Simulation summary

[HSE06] a Si vacancy near the interface of Al2O3 on 4H-SiC(0001), 3.3 Å into the 4H-SiC from interface 1, the Si face, (0001), of 4H-SiC against Al2O3, at a site bonded to 4 C (remark: one site in one model; this method missed its lab check): vertical -2 → -3 trap level referenced to the VBM of 4H-SiC = 3.12 eV, lattice relaxation energy following the vertical -2 → -3 transition = 0.38 eV, vertical -3 → -2 trap level referenced to the VBM of 4H-SiC = 2.35 eV, lattice relaxation energy following the vertical -3 → -2 transition = 0.38 eV, offset ΔQ of the potential energy minima in the configuration coordinate diagram, -2/-3 = 1.0 amu^½ Å
[HSE06] interstitial carbon close to the interface of SiO2 with the (1-100) face of 4H-SiC, d = 0.6 Å from interface 2 (a-SiO2 side), C_1O_1 neighbour shell at q = +2, C_1Si_2 at q = -2 (remark: one site in one model; this method missed its lab check): vertical +2 → +1 trap level referenced to the VBM of 4H-SiC = 1.96 eV, lattice relaxation energy following the vertical +2 → +1 transition = 1.57 eV, offset ΔQ of the potential energy minima in the configuration coordinate diagram, +2/+1 = 2.1 amu^½ Å